DFT results

r2SCAN run on SiIn (space group I-4m2) finished: density of states within about 0.2 eV of the Fermi level = 0.465 states/eV per atom, mean Fermi velocity = 10.31 10⁵ m/s